First-principles data

Within r²SCAN, the H–vacancy complex (H_i–V_B) in c-BAs (0 charge state, C_3v configuration) is found to have a length of the H–As bond at the defect center in a supercell of 64 lattice sites with single-k-point sampling of 1.508 angstrom and a total magnetic moment (spin contribution) of 2 μ_B.